Calculated properties

Crystal & Symmetry & Case & Theory & Result \\
\hline
AlGaSb$_{2}$ & P$\bar{4}$m2, No. 115 & antimony 3d5/2 core state & HSE06 & core-electron binding energy (CEBE) measured from the VB top 524.77 eV \\
AlAgSi$_{2}$O$_{6}$ & C2/c, No. 15 & aluminum 2p core state, reference: aluminium, in space group 225 & r2SCAN & core-electron binding energy (CEBE) measured from the VB top 72.99 eV; core-level shift 0.29 eV; initial-state shift -2.52 eV; relaxation contribution to the binding energy shift 2.81 eV \\